* Ta3Mo2Pd (space group P4/mmm): r²SCAN bulk modulus B0 228 GPa
* CaIn2SnO6 (space group R3): r²SCAN bulk modulus B0 158 GPa
* BaIr4S8 (space group C2/m): r²SCAN bulk modulus B0 118 GPa
* La2Cu4Ga3Ge (space group P-4m2): r²SCAN bulk modulus B0 94 GPa
* CuSc5S8 (space group F-43m): r²SCAN bulk modulus B0 80 GPa
* Sc2Pd9Cu (space group P4/mmm): r²SCAN bulk modulus B0 164 GPa
* PSeS3 (space group P2_1/c): r²SCAN+rVV10 bulk modulus B0 14 GPa
* YZr3Zn4 (space group R-3m): r²SCAN bulk modulus B0 98 GPa